Calculated properties

When Ba2UO2(PO4)2 (space group C2/m) is calculated with r²SCAN, the field gradient Vzz (P) is -3.08 ×10²¹ V/m² and the field gradient's asymmetry (P) is 0.83.
When MgZrRh2 (space group P4/mmm) is calculated with r²SCAN, the field gradient Vzz (Mg) is -0.02 ×10²¹ V/m², the field gradient Vzz (Zr) is -0.72 ×10²¹ V/m², the field gradient's asymmetry (Zr) is 0.00, the quadrupole coupling size (Zr) is 3.08 MHz, the highest NQR line (Zr) is 0.925 MHz and the field gradient Vzz (Rh) is -6.79 ×10²¹ V/m².
When C20H20N10NiO2S4 (space group P-1) is calculated with r2SCAN+rVV10, the field gradient Vzz (Ni) is -15.7 ×10²¹ V/m², the field gradient's asymmetry (Ni) is 0.33, the quadrupole coupling size (Ni) is 61.3 MHz, the highest NQR line (Ni) is 31.2 MHz, the field gradient Vzz (O) is -13.9 ×10²¹ V/m² and the field gradient's asymmetry (O) is 0.27.
When Ba2LaInSe5 (space group Cmc21) is calculated with r2SCAN+rVV10, the field gradient Vzz (La) is -2.93 ×10²¹ V/m², the field gradient's asymmetry (La) is 0.38, the quadrupole coupling size (La) is 14.6 MHz, the highest NQR line (La) is 3.08 MHz, the field gradient Vzz (In) is 9.15 ×10²¹ V/m² and the field gradient's asymmetry (In) is 0.90.
When Co4YB4 (space group P4_2/n) is calculated with r²SCAN, the field gradient Vzz (B) is 1.23 ×10²¹ V/m², the field gradient's asymmetry (B) is 0.47, the quadrupole coupling size (B) is 1.20 MHz and the highest NQR line (B) is 0.623 MHz.
When 1,4-dichlorobenzene (C6H4Cl2) (space group P2_1/c) is calculated with r2SCAN+rVV10, the field gradient Vzz (Cl) is 34.7 ×10²¹ V/m², the field gradient's asymmetry (Cl) is 0.09, the quadrupole coupling size (Cl) is 68.5 MHz and the highest NQR line (Cl) is 34.3 MHz.
When Al2Ag4Mg (space group I4/mmm) is calculated with r²SCAN, the field gradient Vzz (Al) is -0.68 ×10²¹ V/m², the field gradient's asymmetry (Al) is 0.56, the quadrupole coupling size (Al) is 2.42 MHz and the highest NQR line (Al) is 0.689 MHz.
When Sn3Sc10Sb3 (space group P-62m) is calculated with r²SCAN, the field gradient Vzz (Sn) is 11.1 ×10²¹ V/m², the field gradient's asymmetry (Sn) is 0.31, the field gradient Vzz (Sb) is 9.67 ×10²¹ V/m², the field gradient's asymmetry (Sb) is 0.20, the quadrupole coupling size (Sb) is 127 MHz and the highest NQR line (Sb) is 37.8 MHz.
We ran r2SCAN+rVV10 on Bi2Mg5EuSb2 (space group P-3m1) and found that its field gradient Vzz (Eu) is -0.13 ×10²¹ V/m², its field gradient's asymmetry (Eu) is 0.00, its quadrupole coupling size (Eu) is 2.75 MHz, its highest NQR line (Eu) is 0.824 MHz, its field gradient Vzz (Bi) is 9.30 ×10²¹ V/m² and its field gradient's asymmetry (Bi) is 0.00.
We ran r²SCAN on Ga4Rh5Ni (space group P4/mmm) and found that its field gradient Vzz (Ni) is -3.55 ×10²¹ V/m², its field gradient's asymmetry (Ni) is 0.00, its quadrupole coupling size (Ni) is 13.9 MHz and its highest NQR line (Ni) is 6.94 MHz.
We ran r²SCAN on Al4CoSc (space group Cmcm) and found that its field gradient Vzz (Sc) is 2.57 ×10²¹ V/m², its field gradient's asymmetry (Sc) is 0.17, its quadrupole coupling size (Sc) is 13.7 MHz, its highest NQR line (Sc) is 2.92 MHz, its field gradient Vzz (Co) is 2.92 ×10²¹ V/m² and its field gradient's asymmetry (Co) is 0.00.
When Al3Ru2Ni (space group P4/mmm) is calculated with r²SCAN, the field gradient Vzz (Ni) is -3.74 ×10²¹ V/m², the field gradient's asymmetry (Ni) is 0.00, the quadrupole coupling size (Ni) is 14.6 MHz, the highest NQR line (Ni) is 7.32 MHz, the field gradient Vzz (Ru) is 1.01 ×10²¹ V/m² and the field gradient's asymmetry (Ru) is 0.00.
When Al4PtRuNi2 (space group R-3m) is calculated with r²SCAN, the field gradient Vzz (Ni) is 0.44 ×10²¹ V/m², the field gradient's asymmetry (Ni) is 0.00, the quadrupole coupling size (Ni) is 1.71 MHz, the highest NQR line (Ni) is 0.857 MHz, the field gradient Vzz (Ru) is -4.36 ×10²¹ V/m² and the field gradient's asymmetry (Ru) is 0.00.
We ran r²SCAN on Pd2MgCa (space group P4/mmm) and found that its field gradient Vzz (Ca) is -2.14 ×10²¹ V/m², its field gradient's asymmetry (Ca) is 0.00, its quadrupole coupling size (Ca) is 2.12 MHz, its highest NQR line (Ca) is 0.453 MHz, its field gradient Vzz (Mg) is 0.03 ×10²¹ V/m² and its field gradient Vzz (Pd) is 2.00 ×10²¹ V/m².
We ran r2SCAN+rVV10 on CsVH2Br8 (space group P-1) and found that its field gradient Vzz (Cs) is -2.59 ×10²¹ V/m², its field gradient's asymmetry (Cs) is 0.38, its quadrupole coupling size (Cs) is 0.214 MHz, its highest NQR line (Cs) is 0.045 MHz, its field gradient Vzz (V) is 1.99 ×10²¹ V/m² and its field gradient's asymmetry (V) is 0.75.
We ran r²SCAN on ZnRhMg2Ba (space group P4/mmm) and found that its field gradient Vzz (Ba) is 0.55 ×10²¹ V/m², its field gradient's asymmetry (Ba) is 0.00, its quadrupole coupling size (Ba) is 3.12 MHz, its highest NQR line (Ba) is 1.56 MHz, its field gradient Vzz (Mg) is -3.44 ×10²¹ V/m² and its field gradient's asymmetry (Mg) is 0.14.
We ran r²SCAN on Ti3MnTe6 (space group R-3) and found that its field gradient Vzz (Mn) is -1.90 ×10²¹ V/m², its field gradient's asymmetry (Mn) is 0.00, its quadrupole coupling size (Mn) is 15.1 MHz, its highest NQR line (Mn) is 4.54 MHz, its field gradient Vzz (Te) is 7.33 ×10²¹ V/m² and its field gradient's asymmetry (Te) is 0.67.
When FeNdO3 (space group Pnma) is calculated with r2SCAN+U, the field gradient Vzz (Fe) is 0.92 ×10²¹ V/m² and the field gradient's asymmetry (Fe) is 0.64.
When Pb3OSeS (space group P2_1/m) is calculated with r2SCAN+rVV10, the field gradient Vzz (S) is 3.01 ×10²¹ V/m², the field gradient's asymmetry (S) is 0.10, the quadrupole coupling size (S) is 5.06 MHz and the highest NQR line (S) is 2.53 MHz.
We ran r2SCAN+rVV10 on AcI2F (space group R3m) and found that its field gradient Vzz (Ac) is 23.8 ×10²¹ V/m², its field gradient's asymmetry (Ac) is 0.00, its field gradient Vzz (F) is -4.61 ×10²¹ V/m² and its field gradient's asymmetry (F) is 0.00.
When SrZn5 (space group Cmcm) is calculated with r²SCAN, the field gradient Vzz (Sr) is 3.04 ×10²¹ V/m², the field gradient's asymmetry (Sr) is 0.22, the quadrupole coupling size (Sr) is 22.4 MHz and the highest NQR line (Sr) is 3.72 MHz.
We ran r²SCAN on Cr3V3As2 (space group R32) and found that its field gradient Vzz (V) is -1.27 ×10²¹ V/m², its field gradient's asymmetry (V) is 0.23, its quadrupole coupling size (V) is 1.60 MHz, its highest NQR line (V) is 0.341 MHz, its field gradient Vzz (Cr) is -1.32 ×10²¹ V/m² and its field gradient's asymmetry (Cr) is 0.17.
When RhLa2NaO6 (space group P2_1/c) is calculated with r²SCAN, the field gradient Vzz (Na) is 0.86 ×10²¹ V/m², the field gradient's asymmetry (Na) is 0.64, the quadrupole coupling size (Na) is 2.17 MHz, the highest NQR line (Na) is 1.15 MHz, the field gradient Vzz (La) is -10.7 ×10²¹ V/m² and the field gradient's asymmetry (La) is 0.26.
When Ga2Zn3La (space group C2/m) is calculated with r²SCAN, the field gradient Vzz (La) is 2.15 ×10²¹ V/m², the field gradient's asymmetry (La) is 0.22, the quadrupole coupling size (La) is 10.7 MHz and the highest NQR line (La) is 2.29 MHz.